| compound | case | functional | remark | result |
|---|---|---|---|---|
| Hf(NMe2)4 adsorbed on a free monolayer of MoS2 | coverage 0.72 × 10¹⁴ cm⁻², molecular state | r²SCAN+rVV10 | - | shortest bond from adsorbate Hf to surface S 3.43 Å; largest change in Hf-N bond length on adsorption 0.027 Å |
| HfCl4 adsorbed on GaAs(100)-(2×2), ending in As-S pairs | coverage 0.78 × 10¹⁴ cm⁻², molecular state | r²SCAN+rVV10 | - | shortest bond from adsorbate Hf to surface S 2.92 Å; largest change in Hf-Cl bond length on adsorption 0.051 Å |
| HfCl4 adsorbed on zinc-blende ZnS(110), with one H2S for each top Zn, a third of them split into SH and H | coverage 0.82 × 10¹⁴ cm⁻², molecular state | r²SCAN+rVV10 | at best metastable, as a reacted form is lower in r2SCAN+rVV10 | shortest bond from adsorbate Hf to surface S 2.75 Å; shortest hydrogen bond (S-H···Cl, from the surface's H to the acceptor) 2.36 Å; largest change in Hf-Cl bond length on adsorption 0.056 Å |